First-principles data

Q: What does r2SCAN ΔSCF on r2SCAN+rVV10 geometries give for a Si atom (in C4H13N2Si; bonded to H and 2 N, and to N of the surface) of the adsorbed product of the step N-SiH2(NHtBu)* + NH2 → N-SiH(NH2)(NHtBu)* + H (earlier: SiH2(NHtBu)2 binds at N-H and loses NHtBu as tBuNH2) on β-Si3N4(0001) with 6.0 NH2 and 6.0 NH per nm² (coverage 0.67 per nm²) (remark: its lab check passed, but had no case like this; the product may have lower forms)?
A: The Si 2p3/2 BE (vs. E$_{vac}$ of the adsorbate-free surface, one-point calibration to experiment) is 105.12 eV, the Si 2p3/2 core-level shift with respect to the substrate line is 0.45 eV, the initial-state Si 2p3/2 chemical shift referenced to the substrate signal is -0.09 eV and the final-state (screening) contribution to the Si 2p3/2 binding energy shift from the substrate line is 0.54 eV.

Task: estimate the r2SCAN ΔSCF on r2SCAN+rVV10 geometries result for a surface Si atom (bonded to 2 Si and 4 Ti, and to Se of the adsorbate; level with the adsorbate-free surface's top heavy atom) beside reacted H2Se (split into HSe (on Si and Ti) and H (on Si and Ti)) on bare C54-TiSi2(001) (coverage 0.64 per nm²) (remark: its lab check passed, but had no case like this; the thin slab distorts; the surface is metastable, as it has a lower form; other products may be lower).
Answer: BE(Si 2p3/2) relative to the Fermi edge with single-line experimental calibration 99.57 eV, Si 2p3/2 core-level shift with respect to the substrate line 0.59 eV, initial-state Si 2p3/2 chemical shift referenced to the substrate signal 0.70 eV and final-state (screening) contribution to the Si 2p3/2 binding energy shift from the substrate line -0.11 eV